Simulation summary

Task: estimate the rMS-RPBEl result for Ba2IrO4 (I4/mmm) (+3.6% shear strain between [100] and [001]).
Answer: density of states N(E) averaged over approximately E<sub>F</sub> ± 0.2 eV 0.550 states/eV per atom, strain energy per atom 2.590 meV/atom and shearing stress 1.510 GPa

Task: estimate the r²SCAN result for Cr<sub>2</sub>Pt<sub>3</sub> (#139) (remark: doubtful: it relaxed to a cell whose proportions differ from the given one's by over 8%).
Answer: density of states N(E) averaged over approximately E<sub>F</sub> ± 0.2 eV 0.941 states/eV per atom, DOS spin polarization near E<sub>F</sub> 66.68 % and largest atomic spin magnetic moment 3.194 Bohr magnetons

Task: estimate the DFT-LDA result for D019 AlZr<sub>3</sub>.
Answer: density of states N(E) averaged over approximately E<sub>F</sub> ± 0.2 eV 0.880 states/eV per atom

Task: estimate the WC result for BPd<sub>2</sub> (#12).
Answer: density of states N(E) averaged over approximately E<sub>F</sub> ± 0.2 eV 0.358 states/eV per atom

Task: estimate the DFT-LDA result for CoSiSn (#216) (using the CoAlSi cell parameters).
Answer: density of states N(E) averaged over approximately E<sub>F</sub> ± 0.2 eV 0.332 states/eV per atom, Fermi velocity averaged over the Fermi surface 8.032 10⁵ m/s and largest atomic spin magnetic moment 0.000 Bohr magnetons

Task: estimate the HSE result for Mn2GaGe (Fm-3m).
Answer: density of states N(E) averaged over approximately E<sub>F</sub> ± 0.2 eV 0.370 states/eV per atom, DOS spin polarization near E<sub>F</sub> -36.21 %, elastic stiffness constant C<sub>11</sub> 52.21 GPa, elastic stiffness constant C<sub>12</sub> 65.52 GPa, elastic stiffness constant C<sub>44</sub> 14.44 GPa and largest atomic spin magnetic moment 4.388 Bohr magnetons

Task: estimate the rSCAN result for Ni<sub>2</sub>Si<sub>2</sub>Zr (#139) (at 7.5 GPa).
Answer: density of states N(E) averaged over approximately E<sub>F</sub> ± 0.2 eV 0.540 states/eV per atom

Q: What does r²SCAN give for Mo<sub>2</sub>RuW<sub>3</sub> (#123)?
A: The density of states N(E) averaged over approximately E<sub>F</sub> ± 0.2 eV is 0.870 states/eV per atom, the polarization-averaged intraband plasma energy is 4.641 eV, the unscreened plasma energy in the basal plane is 4.905 eV, the free-carrier plasma energy in the c direction is 4.060 eV, the ρ<sub>0λ</sub> averaged over transport directions is 9.694 10⁻¹⁶ Ω m² and the ρλ figure of merit for basal-plane transport is 8.415 10⁻¹⁶ Ω m².

Task: estimate the r²SCAN result for AgCdCuSc (#216).
Answer: density of states N(E) averaged over approximately E<sub>F</sub> ± 0.2 eV 0.590 states/eV per atom and Fermi velocity averaged over the Fermi surface 5.403 10⁵ m/s

Q: What does r2SCAN+rVV10 give for IrN<sub>2</sub>PtSr<sub>2</sub> (#47)?
A: The density of states N(E) averaged over approximately E<sub>F</sub> ± 0.2 eV is 0.279 states/eV per atom.

Task: estimate the GGA-PBEsol result for AgAu<sub>2</sub>In (#123).
Answer: density of states N(E) averaged over approximately E<sub>F</sub> ± 0.2 eV 0.258 states/eV per atom, Fermi velocity averaged over the Fermi surface 12.08 10⁵ m/s, VRH shear modulus G 19.29 GPa, VRH-averaged elastic modulus E 55.07 GPa, elastic stiffness constant C<sub>11</sub> 162.2 GPa and elastic stiffness constant C<sub>12</sub> 86.69 GPa

Task: estimate the DFT-LDA result for B<sub>2</sub>HfRu<sub>2</sub> (#139).
Answer: density of states N(E) averaged over approximately E<sub>F</sub> ± 0.2 eV 0.577 states/eV per atom

Q: What does GGA-PBEsol give for MgZrRhZn (F-43m)?
A: The density of states N(E) averaged over approximately E<sub>F</sub> ± 0.2 eV is 0.709 states/eV per atom, the Fermi velocity averaged over the Fermi surface is 4.107 10⁵ m/s, the VRH shear modulus G is 42.63 GPa, the VRH-averaged elastic modulus E is 114.8 GPa, the elastic stiffness constant C<sub>11</sub> is 158.9 GPa and the elastic stiffness constant C<sub>12</sub> is 107.9 GPa.

Q: What does HSE give for HfOSc<sub>2</sub> (#194)?
A: The density of states N(E) averaged over approximately E<sub>F</sub> ± 0.2 eV is 0.629 states/eV per atom.

Q: What does GGA-PBEsol give for SrPb2Bi (P4/mmm) (+1.6% biaxial strain in the (110) plane, other dimensions held) (remark: doubtful)?
A: The density of states N(E) averaged over approximately E<sub>F</sub> ± 0.2 eV is 0.570 states/eV per atom.

Task: estimate the HSE12s result for AlNbRu<sub>3</sub>Ti (#38).
Answer: density of states N(E) averaged over approximately E<sub>F</sub> ± 0.2 eV 0.119 states/eV per atom

Task: estimate the mTASK result for Ga (#63) (at 6 GPa).
Answer: density of states N(E) averaged over approximately E<sub>F</sub> ± 0.2 eV 0.270 states/eV per atom and Fermi velocity averaged over the Fermi surface 16.50 10⁵ m/s

Task: estimate the LDA (VWN) result for MoSiTa (#46).
Answer: density of states N(E) averaged over approximately E<sub>F</sub> ± 0.2 eV 0.800 states/eV per atom

Task: estimate the GGA-PBEsol result for full-Heusler InNi<sub>2</sub>Sc.
Answer: density of states N(E) averaged over approximately E<sub>F</sub> ± 0.2 eV 0.604 states/eV per atom, Fermi velocity averaged over the Fermi surface 4.940 10⁵ m/s, polarization-averaged intraband plasma energy 5.330 eV and ρ<sub>0λ</sub> averaged over transport directions 9.069 10⁻¹⁶ Ω m²

Task: estimate the TM result for Al<sub>4</sub>N<sub>3</sub>Sb (#156) (at 3 GPa).
Answer: density of states N(E) averaged over approximately E<sub>F</sub> ± 0.2 eV 0.158 states/eV per atom

Q: What does GGA-PBEsol give for IrNiRhZr (#47)?
A: The density of states N(E) averaged over approximately E<sub>F</sub> ± 0.2 eV is 0.929 states/eV per atom, the Fermi velocity averaged over the Fermi surface is 3.483 10⁵ m/s, the VRH shear modulus G is 117.9 GPa, the VRH-averaged elastic modulus E is 303.9 GPa, the polarization-averaged intraband plasma energy is 5.212 eV and the ρ<sub>0λ</sub> averaged over transport directions is 8.078 10⁻¹⁶ Ω m².

Q: What does r2SCAN+SOC give for ZrTiSi2 (P21/m)?
A: The density of states N(E) averaged over approximately E<sub>F</sub> ± 0.2 eV is 0.271 states/eV per atom.

Task: estimate the HSE result for GaIr<sub>2</sub>Nb (#139).
Answer: density of states N(E) averaged over approximately E<sub>F</sub> ± 0.2 eV 0.118 states/eV per atom

Q: What does GGA-PBEsol give for Heusler GaNbNi<sub>2</sub>?
A: The density of states N(E) averaged over approximately E<sub>F</sub> ± 0.2 eV is 0.608 states/eV per atom and the Fermi velocity averaged over the Fermi surface is 3.217 10⁵ m/s.

Task: estimate the HSE result for Cd3Pt4Al (I4/mmm).
Answer: density of states N(E) averaged over approximately E<sub>F</sub> ± 0.2 eV 0.199 states/eV per atom

Task: estimate the r2SCAN+SOC result for La<sub>2</sub>MgSr (#225).
Answer: density of states N(E) averaged over approximately E<sub>F</sub> ± 0.2 eV 0.937 states/eV per atom and Fermi velocity averaged over the Fermi surface 3.598 10⁵ m/s

Q: What does HSE give for Li<sub>3</sub>Te<sub>2</sub> (#164)?
A: The density of states N(E) averaged over approximately E<sub>F</sub> ± 0.2 eV is 0.485 states/eV per atom.

Task: estimate the r²SCAN result for MoRhTaW (#99).
Answer: density of states N(E) averaged over approximately E<sub>F</sub> ± 0.2 eV 0.880 states/eV per atom, Fermi velocity averaged over the Fermi surface 3.492 10⁵ m/s, polarization-averaged intraband plasma energy 4.872 eV, unscreened plasma energy in the basal plane 4.973 eV, free-carrier plasma energy in the c direction 4.665 eV and ρ<sub>0λ</sub> averaged over transport directions 9.117 10⁻¹⁶ Ω m²

Task: estimate the GGA-PBEsol result for Ta2VCo2Ni (C2/m).
Answer: density of states N(E) averaged over approximately E<sub>F</sub> ± 0.2 eV 1.077 states/eV per atom, VRH shear modulus G 126.4 GPa, VRH-averaged elastic modulus E 325.2 GPa, polycrystalline Poisson's ratio ν (Hill average) 0.286, aggregate compressional wave velocity V<sub>P</sub> 5.761 km s⁻¹ and shear sound speed (polycrystalline) 3.153 km s⁻¹

Q: What does HISS give for L12 HfIr<sub>3</sub> (+0.75% [001]/[110] shear strain)?
A: The density of states N(E) averaged over approximately E<sub>F</sub> ± 0.2 eV is 0.411 states/eV per atom, the Fermi velocity averaged over the Fermi surface is 6.654 10⁵ m/s, the strain energy per atom is 0.677 meV/atom and the shearing stress is 1.882 GPa.

Q: What does r²SCAN give for Ag<sub>3</sub>Bi<sub>2</sub>Ce (#164)?
A: The density of states N(E) averaged over approximately E<sub>F</sub> ± 0.2 eV is 0.031 states/eV per atom, the DOS spin polarization near E<sub>F</sub> is -26.18 % and the largest atomic spin magnetic moment is 1.064 Bohr magnetons.

Q: What does GGA-PBEsol give for NiAs-type STi (biaxial ε<sub>∥</sub> = -1.6%, (10-10) plane) (remark: doubtful: the average over energy may be far from the value at the Fermi level itself, and can even change the other way)?
A: The density of states N(E) averaged over approximately E<sub>F</sub> ± 0.2 eV is 0.563 states/eV per atom.